Calculated properties

Formula; Space group; System; measured; Functional; Energy of formation [eV/atom]
Li5TaS4Br2; Amm2, #38; -; -; r²SCAN; -1.46
BrCl (bromine(I) chloride); P31, #144; -; -; HSE06+D3; -0.08
Sc2Be3P4; P63mc, #186; -; -; r²SCAN; -0.93
Li8SrSi; R-3m, #166; -; -; r²SCAN; -0.06
Cs2CrSnBr6; P4/mmm, #123; -; -; r2SCAN+rVV10; -1.39
NaLuSn; F-43m, #216; -; -; r²SCAN; -0.33
HfZrRh; Fmmm, #69; -; -; r²SCAN; -0.59
RhBi2; Pa-3, #205; -; -; r²SCAN; -0.11
Zr2CN; P4/mmm, #123; -; -; r2SCAN+rVV10; -1.58
RaPH; P4/nmm, #129; -; -; r²SCAN; -0.72
Cs2S (dicesium sulfide); Fm-3m, #225; -; Cs2S (Pnma): formation enthalpy -339 kJ/mol (298 K); r²SCAN; -1.23
RbYO2; R-3m, #166; -; -; r²SCAN; -2.96
antiperovskite Mg3SbN; -; -; -; r2SCAN+rVV10; -0.78
β-silver mercuric iodide; -; -; -; HSE06+D3; -0.32
RbKWO4; Cm, #8; -; -; r²SCAN; -2.37
Mg2TaN3; Cmc21, #36; -; -; r²SCAN; -1.27
LiPt2Zn; I4/mmm, #139; -; -; r²SCAN; -0.64
LaCI; C2/m, #12; -; -; r²SCAN; -1.10
ThRuP; P63/mmc; -; -; GGA-PBE; -1.04
Ca2H; R-3m, #166; NM calculation; -; r²SCAN; -0.14
Li3RhAl4; R3m, #160; -; -; r²SCAN; -0.45
Ba2NCl; R-3m, #166; -; -; r²SCAN; -1.59
CuCdSi3As5; P1, #1; -; -; HSE; -0.13
Ba(N3)2 (barium diazide); I4/mmm, #139; -; Ba(N3)2 (P21/m): formation enthalpy -22 kJ/mol; HSE; -0.09
Na3Mg3CuPb2; P-62m; -; -; r²SCAN; -0.07
BaCuAu; P63/mmc; -; -; r²SCAN; -0.47
ScHf2Ti5N8; I4/mmm; -; -; r²SCAN; -1.94
Rb7Au5O2; Immm; -; -; r²SCAN; -0.66
SrRhSi; P213; -; -; r²SCAN; -0.78
Tl2CdAs2Te5; P3m1; -; -; r2SCANh; -0.19
ordered Mg0.5Zn0.5O; I41/amd, #141; -; -; GGA-PBE; -1.99
Bi2Te3 (dibismuth tritelluride); C2/m, #12; -; Bi2Te3 (rhombohedral, R-3m): formation enthalpy -18.7 kcal/mol, or -0.162 eV/atom (298 K); r2SCAN+D4; -0.20